The reaction Hf-O + HCl → Hf-Cl + H-O of one molecule with one Hf-O bond in HfAl$_2$O$_5$ in the amorphous state (at one 2.3 Å bond picked for a low transition state, with the attacked Hf bonded to 7 O, and the leaving O to 2 Al and 1 Hf at angles of 99° and 128° to the bond, before the molecule comes) was studied in r2SCAN+rVV10 (remark: a learned potential made the glass), where its Bader effective charge of the Hf being attacked equals 2.69 e and its net Bader charge on the departing O equals -1.59 e.
The reaction Hf-O + H2 → Hf-H + H-O of one molecule with one Hf-O bond in Hf$_2$Si$_2$O$_5$N$_2$ in the amorphous state (at one 2.33 Å bond picked as typical, with the attacked Hf bonded to 5 O and 2 N, and the leaving O to 1 Si and 2 Hf at angles of 87° and 108° to the bond, before the molecule comes) was studied in r2SCAN+rVV10 (remark: a learned potential made the glass), where its Bader effective charge of the Hf being attacked equals 2.57 e and its net Bader charge on the departing O equals -1.49 e.